First-principles data

## CeRu2Si2 [I4/mmm]
rSCAN results
near-Fermi-level density of states (DOS, window half-width ≈ 0.2 eV): 1.022 states/eV per atom
spin polarization around the Fermi energy: 37.13 %
maximum spin magnetic moment on a single atom: 0.369 μB

## SrZnVO₄ [I4mm, #107]
PBEsol results
near-Fermi-level density of states (DOS, window half-width ≈ 0.2 eV): 0.496 states/eV per atom
spin polarization around the Fermi energy: 72.60 %
maximum spin magnetic moment on a single atom: 0.609 μB

## Pd₄Sn₂Si₃ [Amm2, #38]
r²SCAN+rVV10 results
near-Fermi-level density of states (DOS, window half-width ≈ 0.2 eV): 0.388 states/eV per atom

## Li₂Sn₂C₃ [R3m, #160], under 2 GPa
PBEsol results
near-Fermi-level density of states (DOS, window half-width ≈ 0.2 eV): 0.319 states/eV per atom

## LaCuZn [Imm2, #44]
PBE results
near-Fermi-level density of states (DOS, window half-width ≈ 0.2 eV): 0.775 states/eV per atom

## Fe₂PtPd₃Ni₂ [Amm2, #38]
PBEsol results
near-Fermi-level density of states (DOS, window half-width ≈ 0.2 eV): 0.830 states/eV per atom
spin polarization around the Fermi energy: -60.64 %
maximum spin magnetic moment on a single atom: 3.100 μB

## BaAlGe [P-6m2], +2.25% biaxial strain in the (0001) plane
PBEsol results
near-Fermi-level density of states (DOS, window half-width ≈ 0.2 eV): 0.573 states/eV per atom
average Fermi velocity: 4.636 10⁵ m/s
total energy per atom referenced to zero strain: 10.08 meV/atom
avg. in-plane stress (+ = tension): 2.393 GPa

## ω-Ti
r²SCAN results
near-Fermi-level density of states (DOS, window half-width ≈ 0.2 eV): 0.799 states/eV per atom

## PbBi₅ [P6̄2m, #189], under 6 GPa
r²SCAN results
remark: doubtful
near-Fermi-level density of states (DOS, window half-width ≈ 0.2 eV): 0.506 states/eV per atom

## W₃Al [Pm3̄n, #223], keeping the V₃Al lattice
rVV10 results
near-Fermi-level density of states (DOS, window half-width ≈ 0.2 eV): 0.364 states/eV per atom

## TiHfCN [R3m, #160], ε_[0001] = +3%, uniaxial
AM05 results
near-Fermi-level density of states (DOS, window half-width ≈ 0.2 eV): 0.305 states/eV per atom
average Fermi velocity: 6.626 10⁵ m/s

## ZrTi4N5 [Immm], at 1.5 GPa
r²SCAN+rVV10 results
near-Fermi-level density of states (DOS, window half-width ≈ 0.2 eV): 0.384 states/eV per atom

## CoAl₃ [P4/mmm, #123], +0.8% isotropic strain within the (001) plane
LDA results
near-Fermi-level density of states (DOS, window half-width ≈ 0.2 eV): 0.470 states/eV per atom
average Fermi velocity: 5.567 10⁵ m/s
total energy per atom referenced to zero strain: 1.543 meV/atom
avg. in-plane stress (+ = tension): 1.893 GPa

## PdAu₃ [I4/mmm, #139], ε = +1.5% along [001], all other strain components zero
r²SCAN results
near-Fermi-level density of states (DOS, window half-width ≈ 0.2 eV): 0.306 states/eV per atom
average Fermi velocity: 9.631 10⁵ m/s
uniaxial stress σ (positive in tension): 2.654 GPa

## TaCoAl [Cmmm, #65]
PBEsol results
near-Fermi-level density of states (DOS, window half-width ≈ 0.2 eV): 0.792 states/eV per atom

## NbWC2 [R-3m]
PBEsol results
near-Fermi-level density of states (DOS, window half-width ≈ 0.2 eV): 0.411 states/eV per atom
average Fermi velocity: 7.075 10⁵ m/s

## Ba₂SnPbO₆ [P4/mmm, #123], under 8 GPa
BLYP results
near-Fermi-level density of states (DOS, window half-width ≈ 0.2 eV): 0.097 states/eV per atom

## TaWO4 [P-6m2], +1.5% biaxial strain in the (0001) plane, other dimensions held
PBEsol results
near-Fermi-level density of states (DOS, window half-width ≈ 0.2 eV): 0.478 states/eV per atom

## TiWC₂ [Pmm2, #25]
WC results
near-Fermi-level density of states (DOS, window half-width ≈ 0.2 eV): 0.834 states/eV per atom
average Fermi velocity: 2.646 10⁵ m/s

## FeAlNP [P3m1]
PBE results
remark: not the ground state
near-Fermi-level density of states (DOS, window half-width ≈ 0.2 eV): 0.711 states/eV per atom
average Fermi velocity: 2.738 10⁵ m/s
spin polarization around the Fermi energy: -29.36 %
maximum spin magnetic moment on a single atom: 3.206 μB

## AlSb [P63/mmc]
PBE+D4 results
near-Fermi-level density of states (DOS, window half-width ≈ 0.2 eV): 0.363 states/eV per atom
average Fermi velocity: 8.339 10⁵ m/s
energy relative to wurtzite: 98.75 meV/atom

## Zr₂InTe₃ [P3̄m1, #164]
TPSS results
near-Fermi-level density of states (DOS, window half-width ≈ 0.2 eV): 0.471 states/eV per atom

## CuInTe₂ [C2/m, #12], -1% isotropic strain within the (100) plane
LDA (VWN) results
near-Fermi-level density of states (DOS, window half-width ≈ 0.2 eV): 0.650 states/eV per atom
average Fermi velocity: 5.888 10⁵ m/s

## AgCu2Ti [F-43m]
LDA results
near-Fermi-level density of states (DOS, window half-width ≈ 0.2 eV): 0.770 states/eV per atom
average Fermi velocity: 3.261 10⁵ m/s

## FeCoPdNi [Pmmm]
PBE results
near-Fermi-level density of states (DOS, window half-width ≈ 0.2 eV): 0.734 states/eV per atom
average Fermi velocity: 3.551 10⁵ m/s
spin polarization around the Fermi energy: -60.27 %
maximum spin magnetic moment on a single atom: 2.940 μB

## Ti₅C₂N₃ [I4/mmm, #139], ε_[001] = +3%, uniaxial
PBE results
near-Fermi-level density of states (DOS, window half-width ≈ 0.2 eV): 0.364 states/eV per atom
total energy per atom referenced to zero strain: 12.36 meV/atom
uniaxial stress σ (positive in tension): 12.94 GPa

## rock-salt AgF [Fm-3m]
TPSS results
remark: doubtful
near-Fermi-level density of states (DOS, window half-width ≈ 0.2 eV): 0.121 states/eV per atom

## Ru₄Ir [Cm, #8]
RPBE results
near-Fermi-level density of states (DOS, window half-width ≈ 0.2 eV): 0.783 states/eV per atom

## PtTe [R3̄m, #166]
r²SCAN+rVV10 results
near-Fermi-level density of states (DOS, window half-width ≈ 0.2 eV): 0.456 states/eV per atom
average Fermi velocity: 8.646 10⁵ m/s

## In₂B₃N₃As₂ [R3m, #160]
r²SCAN results
remark: doubtful
near-Fermi-level density of states (DOS, window half-width ≈ 0.2 eV): 0.137 states/eV per atom

## FeCoPt₂B₄ [Pm, #6], keeping the FeCoNi₂B₄ lattice
PBE results
near-Fermi-level density of states (DOS, window half-width ≈ 0.2 eV): 0.305 states/eV per atom

## Zr₃Ag₄Ge₂ [P6̄2m, #189], -1% isotropic strain within the (0001) plane
PBE results
near-Fermi-level density of states (DOS, window half-width ≈ 0.2 eV): 0.444 states/eV per atom
total energy per atom referenced to zero strain: 0.712 meV/atom
avg. in-plane stress (+ = tension): -0.598 GPa